Computed values

Task: estimate the LAK on r2SCAN geometries result for an O atom (bonded to 2 Ga; to 1 In and 2 Ga without the defect; 1.37 Å from the defect) at interstitial H (charge -1; as a hydroxyl; nearest metals Ga at 2.4 Å, Ga at 2.4 Å, Ga at 2.5 Å, Ga at 2.7 Å and In at 2.9 Å) in In-Ga-O in the amorphous phase (In:Ga at. ratio 1:2) (remark: such values missed their lab check; a learned potential made the glass; metals trap two of the electrons, and in HSE06 such forms are almost never as stable as charge +1; includes a lasting rearrangement of the glass).
Answer: quadrupole coupling C_Q of ¹⁷O -4.20 MHz

Q: What does LAK on r2SCAN geometries give for an O atom (bonded to 3 In at 2.12 to 2.22 Å) in In-Zn-O in the amorphous phase (In:Zn at. ratio 5:1) (defect-free, quenched sample 6) (remark: such values missed their lab check; a learned potential made the glass)?
A: The quadrupole coupling C_Q of ¹⁷O is -1.82 MHz.

Task: estimate the LAK on r2SCAN geometries result for an O atom (bonded to 3 In and 1 Zn at 2.10 to 2.20 Å) in In-Zn-O in the amorphous phase (In:Zn at. ratio 2:1) (defect-free, quenched sample 4) (remark: such values missed their lab check; a learned potential made the glass).
Answer: quadrupole coupling C_Q of ¹⁷O 1.44 MHz

Task: estimate the DFT-r2SCAN result for an O atom (bonded to 2 Ga and 1 Zn; to 2 Ga without the defect; 2.78 Å from the defect) at an O vacancy holding two H (charge 0; as two H on metals; the missing O was bonded to 2 Ga and 1 Zn; nearest metals Ga at 2.0 Å, Zn at 2.0 Å, Ga at 2.3 Å, Ga at 3.2 Å and Ga at 3.2 Å) in Ga-Zn-O in the amorphous phase (Ga:Zn at. ratio 2:1) (remark: such values missed their lab check; a learned potential made the glass).
Answer: quadrupole coupling C_Q of ¹⁷O 5.45 MHz and field-gradient asymmetry η 0.69

Q: What does LAK on r2SCAN geometries give for an O atom (bonded to 1 In and 2 Zn; 3.80 Å from the defect) at interstitial H (charge +1; as a hydroxyl; nearest metals Zn at 2.4 Å, Zn at 2.4 Å, In at 2.6 Å, Ga at 2.7 Å and In at 2.9 Å) in amorphous 5:1:6 indium-gallium-zinc oxide (remark: such values missed their lab check; a learned potential made the glass)?
A: The quadrupole coupling C_Q of ¹⁷O is 4.43 MHz.

Q: What does LAK on r2SCAN geometries give for an O atom (bonded to 4 In; 3.26 Å from the defect) at interstitial H (charge -1; as a hydroxyl; nearest metals Ga at 2.6 Å, Ga at 2.6 Å, In at 2.6 Å, Ga at 2.6 Å and In at 2.7 Å) in amorphous 3:2:1 indium-gallium-zinc oxide (remark: such values missed their lab check; a learned potential made the glass; it may ionize in a larger cell; metals trap two of the electrons, and in HSE06 such forms are almost never as stable as charge +1)?
A: The quadrupole coupling C_Q of ¹⁷O is 1.53 MHz.

Q: What does DFT-r2SCAN give for an O atom (bonded to 3 In and 1 Zn; 2.89 Å from the defect) at an O vacancy (charge +2; the missing O was bonded to 2 In and 2 Zn; nearest metals In at 2.1 Å, In at 2.2 Å, Zn at 2.4 Å, Zn at 2.7 Å and Zn at 3.3 Å) in In-Zn-O in the amorphous phase (In:Zn at. ratio 1:1) (remark: such values missed their lab check; a learned potential made the glass)?
A: The quadrupole coupling C_Q of ¹⁷O is -2.33 MHz and the field-gradient asymmetry η is 0.40.

Q: What does LAK on r2SCAN geometries give for an O atom (bonded to 1 Ga and 2 Zn; 3.68 Å from the defect) at an O vacancy holding one H (charge -1; as H on metal; the missing O was bonded to 1 Ga and 3 Zn; nearest metals Zn at 1.7 Å, Ga at 1.7 Å, Zn at 1.8 Å, Zn at 2.1 Å and Zn at 3.7 Å) in Ga-Zn-O in the amorphous phase (Ga:Zn at. ratio 1:1) (remark: such values missed their lab check; a learned potential made the glass; it may ionize in a larger cell; metals trap two of the electrons; the sign means little, as η is near 1)?
A: The quadrupole coupling C_Q of ¹⁷O is 3.67 MHz.

Q: What does LAK on r2SCAN geometries give for an O atom (bonded to 1 In, 2 Ga and 1 Zn; 3.80 Å from the defect) at interstitial H (charge -1; as a hydroxyl; nearest metals Zn at 2.3 Å, Zn at 2.4 Å, In at 2.6 Å, Ga at 2.6 Å and Ga at 2.7 Å) in amorphous 2:3:1 indium-gallium-zinc oxide (remark: such values missed their lab check; a learned potential made the glass; metals trap two of the electrons, and in HSE06 such forms are almost never as stable as charge +1; includes a lasting rearrangement of the glass)?
A: The quadrupole coupling C_Q of ¹⁷O is -1.90 MHz.

Q: What does HSE06 on r2SCAN geometries give for an O atom (bonded to 3 Ga; 3.75 Å from the defect) at interstitial H (charge -1; as H on metal; nearest metals Ga at 1.7 Å, Zn at 1.8 Å, Ga at 2.8 Å, Ga at 3.0 Å and Ga at 3.1 Å) in amorphous 1:4:1 indium-gallium-zinc oxide (remark: such values missed their lab check; a learned potential made the glass; usually not the lowest form at this charge)?
A: The quadrupole coupling C_Q of ¹⁷O is 6.15 MHz.

Q: What does LAK on r2SCAN geometries give for an O atom (bonded to 1 In, 1 Ga and 2 Zn; 2.80 Å from the defect) at an O vacancy holding one H (charge -1; as H on metal; the missing O was bonded to 2 In, 1 Ga and 1 Zn; nearest metals In at 1.8 Å, In at 2.2 Å, Ga at 2.4 Å, Zn at 2.8 Å and Zn at 3.4 Å) in amorphous 2:1:3 indium-gallium-zinc oxide (remark: such values missed their lab check; a learned potential made the glass; it may ionize in a larger cell; metals trap two of the electrons, and in HSE06 such forms are almost never as stable as charge +1; includes a lasting rearrangement of the glass)?
A: The quadrupole coupling C_Q of ¹⁷O is 2.74 MHz.

Q: What does LAK on r2SCAN geometries give for an O atom (bonded to 1 In and 2 Ga; to 1 In and 3 Ga without the defect; 3.29 Å from the defect) at an O vacancy (charge 0; the missing O was bonded to 3 Ga; nearest metals Ga at 1.9 Å, Ga at 2.2 Å, Ga at 2.4 Å, Ga at 2.6 Å and Ga at 3.9 Å) in In-Ga-O in the amorphous phase (In:Ga at. ratio 1:5) (remark: such values missed their lab check; a learned potential made the glass)?
A: The quadrupole coupling C_Q of ¹⁷O is 3.51 MHz.

Task: estimate the r2SCAN with semicore states result for an O atom (bonded to 2 Ga and 1 Zn at 1.82 to 2.05 Å) in Ga-Zn-O in the amorphous phase (Ga:Zn at. ratio 5:1) (defect-free, quenched sample 8) (remark: such values missed their lab check; a learned potential made the glass; the sign means little, as η is near 1).
Answer: quadrupole coupling C_Q of ¹⁷O -4.90 MHz

Q: What does LAK on r2SCAN geometries give for an O atom (bonded to 1 Ga and 3 Zn at 1.86 to 2.13 Å) in Ga-Zn-O in the amorphous phase (Ga:Zn at. ratio 1:2) (defect-free, quenched sample 3) (remark: such values missed their lab check; a learned potential made the glass)?
A: The quadrupole coupling C_Q of ¹⁷O is 2.58 MHz.

Task: estimate the LAK on r2SCAN geometries result for an O atom (bonded to 2 In and 1 Ga at 1.84 to 2.17 Å) in In-Ga-O in the amorphous phase (In:Ga at. ratio 2:1) (defect-free, quenched sample 7) (remark: such values missed their lab check; a learned potential made the glass).
Answer: quadrupole coupling C_Q of ¹⁷O 4.65 MHz

Q: What does DFT-r2SCAN give for an O atom (bonded to 2 In and 1 Ga; 2.75 Å from the defect) at an O vacancy (charge 0; the missing O was bonded to 2 In, 1 Ga and 1 Zn; nearest metals In at 1.4 Å, Ga at 1.7 Å, In at 2.5 Å, Zn at 2.6 Å and In at 3.5 Å) in amorphous 10:1:1 indium-gallium-zinc oxide (remark: such values missed their lab check; a learned potential made the glass)?
A: The quadrupole coupling C_Q of ¹⁷O is 4.54 MHz and the field-gradient asymmetry η is 0.42.

Task: estimate the HSE06 on r2SCAN geometries result for an O atom (bonded to 1 In and 3 Zn; 2.54 Å from the defect) at an O vacancy holding one H (charge +1; as H on metal; the missing O was bonded to 1 In and 3 Zn; nearest metals Zn at 2.1 Å, Zn at 2.2 Å, Zn at 2.4 Å, In at 2.4 Å and Zn at 3.1 Å) in amorphous In-Zn oxide (In:Zn = 1:5) (remark: such values missed their lab check; a learned potential made the glass).
Answer: quadrupole coupling C_Q of ¹⁷O -1.74 MHz

Task: estimate the DFT-r2SCAN result for an O atom (bonded to 2 Ga and 1 Zn; to 1 In, 2 Ga and 1 Zn without the defect; 2.36 Å from the defect) at an O vacancy (charge +2; the missing O was bonded to 2 Ga and 1 Zn; nearest metals Ga at 1.9 Å, Zn at 2.3 Å, Ga at 2.6 Å, Zn at 3.2 Å and Zn at 3.2 Å) in amorphous In-Ga-Zn oxide (In:Ga:Zn = 1:2:1) (remark: such values missed their lab check; a learned potential made the glass).
Answer: quadrupole coupling C_Q of ¹⁷O 5.12 MHz and field-gradient asymmetry η 0.84

Task: estimate the LAK on r2SCAN geometries result for an O atom (bonded to 1 In and 3 Zn; 3.28 Å from the defect) at an O vacancy holding one H (charge -1; as H on metal; the missing O was bonded to 5 Zn; nearest metals Zn at 1.8 Å, Zn at 1.9 Å, Zn at 2.1 Å, Zn at 2.2 Å and Zn at 2.3 Å) in In-Zn-O in the amorphous phase (In:Zn at. ratio 1:2) (remark: such values missed their lab check; a learned potential made the glass; it may ionize in a larger cell; metals trap two of the electrons, and in HSE06 such forms are almost never as stable as charge +1).
Answer: quadrupole coupling C_Q of ¹⁷O -1.47 MHz

Q: What does DFT-r2SCAN give for an O atom (bonded to 1 Ga and 3 Zn; 3.26 Å from the defect) at interstitial H (charge +1; as a hydroxyl; nearest metals Zn at 2.4 Å, Ga at 2.5 Å, Zn at 2.6 Å, Ga at 2.6 Å and Zn at 2.8 Å) in amorphous Ga-Zn oxide (Ga:Zn = 1:5) (remark: such values missed their lab check; a learned potential made the glass)?
A: The quadrupole coupling C_Q of ¹⁷O is 2.57 MHz and the field-gradient asymmetry η is 0.56.

Task: estimate the HSE06 on r2SCAN geometries result for an O atom (bonded to 2 Ga and 2 Zn; to 1 Ga and 2 Zn without the defect; 3.88 Å from the defect) at interstitial H (charge -1; as a hydroxyl; nearest metals Ga at 2.5 Å, Zn at 2.5 Å, Zn at 2.6 Å, Ga at 2.7 Å and In at 2.9 Å) in amorphous 1:3:2 indium-gallium-zinc oxide (remark: such values missed their lab check; a learned potential made the glass; metals trap two of the electrons, and in HSE06 such forms are almost never as stable as charge +1; includes a lasting rearrangement of the glass).
Answer: quadrupole coupling C_Q of ¹⁷O 2.89 MHz

Task: estimate the DFT-r2SCAN result for an O atom (bonded to 1 In, 1 Ga and 2 Zn; 2.91 Å from the defect) at interstitial H (charge -1; as H on metal; nearest metals In at 1.8 Å, Zn at 1.9 Å, Ga at 2.7 Å, Zn at 2.8 Å and In at 3.6 Å) in amorphous 2:1:2 indium-gallium-zinc oxide (remark: such values missed their lab check; a learned potential made the glass; usually not the lowest form at this charge; includes a lasting rearrangement of the glass).
Answer: quadrupole coupling C_Q of ¹⁷O -2.98 MHz and field-gradient asymmetry η 0.35

Task: estimate the HSE06 on r2SCAN geometries result for an O atom (bonded to 2 Ga and 1 Zn; 2.90 Å from the defect) at an O vacancy (charge 0; the missing O was bonded to 2 Ga and 1 Zn; nearest metals Ga at 1.3 Å, Ga at 1.5 Å, Zn at 3.1 Å, Ga at 3.9 Å and In at 3.9 Å) in reduced-density amorphous InGaZnO4 (ρ = 5.24 g cm⁻³) (remark: such values missed their lab check; a learned potential made the glass).
Answer: quadrupole coupling C_Q of ¹⁷O 4.15 MHz

Q: What does LAK on r2SCAN geometries give for an O atom (bonded to 1 Ga and 2 Zn at 1.82 to 1.93 Å) in amorphous 1:3:6 indium-gallium-zinc oxide (defect-free, quenched sample 6) (remark: such values missed their lab check; a learned potential made the glass)?
A: The quadrupole coupling C_Q of ¹⁷O is 4.61 MHz.